Computed values

| Crystal | Space group | Case | Method | Remark | Result |
|---|---|---|---|---|---|
| IrF₄ | Fdd2 | +1% biaxial strain in the (100) plane | MACE-MPA-0 (machine-learned potential) | doubtful: it relaxed to a cell whose proportions differ from the given one's by over 8% | energy relative to the unstrained structure 0.316 meV per atom; mean in-plane stress σ∥ (positive = tensile) 0.370 GPa |
| K₂ZrTaO₆ | Fm-3m | - | SevenNet-l3i5 (machine-learned potential) | - | polycrystalline longitudinal sound velocity 6.965 km s⁻¹; polycrystalline transverse sound velocity 3.725 km s⁻¹; Debye temperature (elastic) 512.6 K |